Simulation summary

Sr₂P₂Se₆ (space group R3̄) by r²SCAN+rVV10 => calculated bandgap in the monolayer limit 2.78 eV, calculated minimum direct band gap of the monolayer 3.01 eV
antifluorite Rb₂S, (110) slab, outermost layer Rb₂S, subsurface Rb₂S by r²SCAN+rVV10 => S surface-atom displacement along the outward normal, referenced to the slab center -0.17 angstrom, Rb surface-atom displacement along the outward normal, referenced to the slab center 0.03 angstrom
2H-WS₂, aluminum interstitial defect (Alᵢ) by HSE06 (remark: further charges may be stable) => zero-phonon line for electron capture in charge state +2 1.19 eV, reorganisation energy λ for electron capture by a centre of charge +2 0.03 eV, free-to-bound emission peak (radiative electron capture, initial q = +2) 1.16 eV, 300 K emission peak width (FWHM) for capture of a CBM electron by the +2 charge state 0.09 eV
alpha-Mg3Bi2 (space group P-3m1), Li on Mg's site, site 1a at 0 0 0 by HSE06 => (0/-) charge transition level above the VBM 0.00 eV, (0/-) charge transition level below the CBM 0.24 eV